Calculated properties

formula, symmetry, theory, mean atomic volume [Å³ per atom]
Mn4Al3, I4/mmm, PET-OMat-S (machine-learned potential), 12.0
MnFeIr6, P4/mmm, GGA-PBEsol, 13.3
ordered Sn0.6Si0.2Ge0.2, "Imm2, orthorhombic", PET-OMAD-S (machine-learned potential), 28.7
MnSi2, "I4/mmm, tetragonal", DFT-LDA, 11.2